Simulation summary

1. gallium(III) selenide (Ga2Se3) (R-3m, #166), (11-26) facet: r2SCAN+rVV10 (remark: perhaps lowered by a distortion) surface energy γ 0.23 J m-2
2. chalcopyrite cadmium tin arsenide, (100) facet: r2SCAN surface energy γ 0.61 J m-2
3. Ag5SiO4 (Pnnm), (001) surface: r2SCAN (remark: perhaps lowered by a distortion) surface energy γ 0.63 J m-2
4. Ti2GaGe3 (Amm2), (104) surface: r2SCAN surface energy γ 1.42 J m-2
5. Rh2AlGe2 (P-3m1), (01-11) surface: r2SCAN surface energy γ 1.21 J m-2
6. Zr4Zn2S (Fd-3m), (110) surface: r2SCAN surface energy γ 1.50 J m-2
7. stannite-type ZnCu2SiTe4, (101) facet: r2SCAN surface energy γ 0.42 J m-2
8. VAs (P63/mmc), (021) surface: r2SCAN+rVV10 surface energy γ 1.64 J m-2